Calculated properties

Formula; System; Method; Remark; Result
substitutional P at the Si dangling-bond site (three N neighbours) near the interface between Si3N4 and the polar faces of Al0.25Ga0.75N; depth 5.1 Å in a-Si3N4 from interface 2 with the N face (000-1) of Al0.25Ga0.75N; HISS; "one site in one model; the defect moves or rebonds away from this site; the same calculation in HSE06 missed its lab check"; transition level above valence band of Al0.25Ga0.75N (+2/0) 1.70 eV
S replacing a dangling-bond N atom whose three back-bonds go to Ga, near the SiO2/Al0.25Ga0.75N interface on the polar faces of Al0.25Ga0.75N; depth 1.1 Å in the Al0.25Ga0.75N, N-polar (000-1) face against SiO2, interface 2; r2SCAN; "one site in one model; a metastable level in HSE06; the same calculation in HSE06 missed its lab check"; transition level above valence band of Al0.25Ga0.75N (+1/0) 0.30 eV
O vacancy with added NH near the interface of Al2O3 on Al0.25Ga0.75N(0001); depth 0.8 Å in a-Al2O3 from interface 1 with the Ga face (0001) of Al0.25Ga0.75N; r2SCAN; "one site in one model; one charge is only metastable; the glass itself may hold the carrier; the same calculation in HSE06 missed its lab check"; "transition level above valence band of Al0.25Ga0.75N (+2/0) -0.03 eV; transition level above valence band of Al0.25Ga0.75N (+1/0) -0.17 eV"